First-principles data

1. a-GaZnO (Ga:Zn = 1:5), Zn atom (bonded to 4 O; 1.99 Å from the defect) at an O vacancy (charge +2; the missing O was bonded to 1 Ga and 3 Zn; nearest metals Zn at 2.0 Å, Zn at 2.4 Å, Zn at 2.6 Å, Ga at 2.6 Å and Zn at 3.0 Å): r²SCAN (remark: such values missed their lab check; a learned potential made the glass) quadrupole coupling C_Q of ⁶⁷Zn -12.4 MHz, field-gradient asymmetry η 0.59
2. amorphous Ga-Zn oxide (Ga:Zn = 1:2), Zn atom (bonded to 4 O at 1.86 to 2.28 Å), defect-free, quenched sample 3: HSE06 on r2SCAN geometries (remark: such values missed their lab check; a learned potential made the glass) quadrupole coupling C_Q of ⁶⁷Zn 37.5 MHz
3. a-InZnO (In:Zn = 1:5), Zn atom (bonded to 4 O; 3.78 Å from the defect) at an O vacancy (charge +2; the missing O was bonded to 1 In and 3 Zn; nearest metals Zn at 2.0 Å, Zn at 2.2 Å, Zn at 2.5 Å, In at 2.6 Å and In at 3.3 Å): r²SCAN (remark: such values missed their lab check; a learned potential made the glass; the sign means little, as η is near 1) quadrupole coupling C_Q of ⁶⁷Zn -19.7 MHz, field-gradient asymmetry η 0.95